Computed values

the vapor-phase conversion of In(C2H5)(CH3)2 and Zn(C2H5)2 into In(C2H5)2(CH3) and Zn(C2H5)(CH3) by exchange of ligands was studied in ωB97X-D3(BJ), where its length of the new indium–carbon bond in the first reaction product equals 2.16 angstrom, its Mayer bond order (MBO) of the newly formed In–C bond in the first product equals 0.98, its In Hirshfeld charge (first product) equals 0.58 e, its Zn–C internuclear separation for the new bond in the second-listed product equals 1.94 angstrom, its Mayer bond order of the second product's new zinc–carbon bond equals 1.01 and its q_Hirshfeld(Zn) in product 2 equals 0.48 e.